First-principles data

| Crystal | Space group | System | Functional | Result |
|---|---|---|---|---|
| Sc$_{2}$AlBN$_{4}$ | Pm | - | r2SCAN | harmonic average of the effective mass of holes over crystal directions 2.127 m_0 |
| CuHgCl$_{4}$ | P$\bar{4}$m2 | - | PBE+D3(BJ) | atomic volume 25.6 Å³ per atom |
| RbCuVN$_{2}$ | P$\bar{4}$m2 | - | vdW-DF-cx | calculated energy gap 0.00 eV |
| CrNbS4 | Cmmm | spins alternating (010) planes | revPBE | net magnetization 0.00 μ_B/atom |
| SbTaO$_{4}$ | Pmn2$_{1}$ | - | PBEsol | arithmetic mean of the Voigt and Reuss shear moduli 49.78 GPa; Hill-averaged Young's modulus 121.5 GPa; Poisson's ratio (Voigt–Reuss–Hill average) 0.220; aggregate compressional wave velocity V$_{P}$ 4.325 km s⁻¹; v$_{t}$ (polycrystal) 2.591 km s⁻¹ |
| BiSbSe$_{2}$Te | - | two-dimensional crystal | revTPSS | calculated direct band gap 1.255 eV |
| NiCu3Al4 | P4/mmm | +1.5% biaxial strain in the (110) plane | PBEsol | strain perpendicular to the (110) plane -1.078 % |
| WSiC$_{2}$ | P3m1 | - | TPSS | DOS within ~0.2 eV of E$_{F}$ 0.335 states/eV per atom |